Computed values

Calculations on monoclinic ScSbSe3 (space group P21/m) with HISS yield a computed bandgap of 1.35 eV.
Calculations on a (001)-cut slab of Ca4LaSe5 (slab thickness ca. 15 Å, Miller indices {100} in the underlying cubic lattice, Zn substitution at the outermost Ca positions) with HSEsol+SOC yield a computed bandgap of 0.00 eV.
With HSE03, we obtain for rhombohedral NbV2C2(11-20) (space group R-3m) (d_slab = 9.0 Å) a computed bandgap of 0.00 eV.
With GGA-PBEsol, we obtain for monoclinic Sr2PdAg(010) (space group P21/m) (d_slab = 4.6 Å) a computed bandgap of 0.00 eV.
Calculations on cubic Ni6In2N(111) (space group Fm-3m) (d_slab = 17.3 Å) with DFT-LDA yield a computed bandgap of 0.00 eV.
With GGA-PBEsol, we obtain for VRu3 (space group Pm-3m) a computed bandgap of 0.00 eV.
Calculations on monoclinic LiRhZn (space group Pm) with HSE06 hybrid DFT yield a computed bandgap of 0.00 eV.
With HSE06 hybrid DFT, we obtain for BaPtZnIn (space group R3m) a computed bandgap of 0.00 eV.
With HSE06 hybrid DFT, we obtain for tetragonal Ca3W2N6(101) (space group I4/mmm) (d_slab = 7.6 Å) a computed bandgap of 1.74 eV.
Calculations on the (110) surface of SrGeF6 (space group Fm-3m) (5.9 Å film) with HSE06 hybrid DFT yield a computed bandgap of 7.55 eV.
With GGA-PBEsol, we obtain for rhombohedral CdHgZn3Te5(11-20) (space group R3m) (d_slab = 8.8 Å) a computed bandgap of 1.36 eV.
Calculations on cubic Ti6In2N (space group Fm-3m) with HSE06 hybrid DFT yield a computed bandgap of 0.00 eV.
Calculations on a (10-10)-cut slab of TaPd3 (t_film ≈ 14 Å, surface ∥ parent {10-10}_hex, Pt replacing the outermost Pd) with HSEsol yield a computed bandgap of 0.00 eV.
With HSE06 hybrid DFT, we obtain for tetragonal EuZn2Ga2 (space group P4/nmm) a computed bandgap of 0.00 eV.
Calculations on tetragonal BaInP (space group P4/nmm) with HSE06 hybrid DFT yield a computed bandgap of 0.00 eV.
With r2SCAN meta-GGA, we obtain for monoclinic In2AlPSbAs (space group Pm) a computed bandgap of 0.32 eV.
Calculations on monoclinic In2AlBSb4(010) (space group Cm) (d_slab = 8.6 Å) with HSE06 hybrid DFT yield a computed bandgap of 1.07 eV.
Calculations on hexagonal Zr4InC2S(11-20) (space group P-6m2) (d_slab = 8.4 Å) with r2SCAN+D3(BJ) yield a computed bandgap of 0.00 eV.
Calculations on orthorhombic ScSeCl (space group Pmmn) with HISS yield a computed bandgap of 2.75 eV.
With HSEsol, we obtain for a (110) film of MnFe2PdNi2 (about 7 Å thick (on the ordered crystal's own axes), with Co for the outermost Mn) a computed bandgap of 0.00 eV.
Calculations on monoclinic Y2AlGaO6 (space group P21/c) with HSE06 hybrid DFT yield a computed bandgap of 6.89 eV.
Calculations on monoclinic TlCu3Se2 (space group C2/m) with GGA-PBEsol yield a computed bandgap of 0.00 eV.
With HSE12, we obtain for tetragonal SiC (silicon carbide) (space group P42/mnm) a computed bandgap of 3.26 eV. Measurements on SiC (3C) find a band gap of 2.3 eV (indirect; same value listed for 0 K and room temperature).
Calculations on rhombohedral Ag2ZrCl6(0001) (space group R-3) (d_slab = 5.8 Å) with HSE12s yield a computed bandgap of 4.08 eV.